Within r2SCAN meta-GGA, a neutral Sc monovacancy (V_Sc) in BaScP (space group No. 129) (24-atom cell, from the pure elements) is found to have a formation energy of 1.04 eV. A neutral Pt self-interstitial (Pt_i) in Pt3In4 (space group No. 166) (28-atom cell, In-rich) was studied in r2SCAN meta-GGA, where its formation energy equals 1.20 eV. A neutral S monovacancy (V_S) (next to 1 Hf and 2 Zr) in a sheet of HfZr2S3Se3 (27-atom cell, from the pure elements) was studied in GGA-PBEsol (remark: doubtful), where its formation energy equals 3.15 eV. A neutral O monovacancy (V_O) (site 3 of 4) in TiHf2NbO8 (space group No. 1) (36-atom cell, from the pure elements) was studied in MACE-MPA-0 (machine-learned potential), where its formation energy equals 6.05 eV.